Calculated properties

Task: estimate the DFT-r2SCAN result for an O atom (bonded to 2 In and 1 Ga; 2.82 Å from the defect) at interstitial H (charge -1; as H on metal; nearest metals Ga at 1.6 Å, Zn at 2.9 Å, Ga at 3.2 Å, In at 3.2 Å and Ga at 3.3 Å) in InGaZnO4 in the amorphous phase (remark: not checked against measurements; a learned potential made the glass; usually not the lowest form at this charge; without the cell's charged background, about 0.2 eV higher per unit of positive charge; with the core hole its sign may differ).
Answer: ΔEB(O 1s, initial state) with respect to the pristine-film O average -0.61 eV and O 1s binding energy shift without final-state effects, relative to the same atom in the absence of the defect -0.12 eV

Task: estimate the rev-vdW-DF2//r2SCAN+rVV10 result for the removal of one surface atom as SiF4(g) on initially clean, siloxane-terminated α-quartz SiO2(0001) with 7.0 O/nm² replaced by F (2 F per O) (in-plane supercell area: 1.44 nm2) (remark: not checked against measurements; a rebuilt layer, which a real surface needn't reach; an upper bound).
Answer: ΔE_rem (minimum over sites found, any ligands supplied by the surface) 1.54 eV

Task: estimate the HSE06 (partly with r2SCAN force constants) + T-matrix and Boltzmann transport result for W on Hf's site in monoclinic HfO2 in P21/c (charge +2, no free-carrier scattering, 1e20 defects/cm³, axes a < b < c) (remark: the same calculation in r2SCAN missed its lab check on dopants that give free carriers; the defect's scattering is probably a little low; the change in the bonds probably reaches beyond the atoms calculated; the host's anharmonic force constants fit less well than usual).
Answer: a-axis phonon thermal conductivity at room temperature 12.3 W/mK, b-axis lattice thermal conductivity κ_lat at room temperature 13.1 W/mK and κ_lat normal to the ab plane at room temperature 10.5 W/mK

Task: estimate the r2SCAN+rVV10 result for the band of the antisymmetric deformation of SiH3 bonded to Ge (2 modes per cell) at the reacting site after the step SiH4(g) → SiH3* + H* (at the two atoms of one dimer (bare Ge and bare Ge)) on H/Si(001)-(2×1) (fully covered apart from the reacting sites) (slab model with a cell area of 2.4 nm²) (remark: the product may have lower forms).
Answer: harmonic vibrational frequency (intensity-weighted average) 938 cm-1 and harmonic wavenumber after deuteration (H → D) 672 cm-1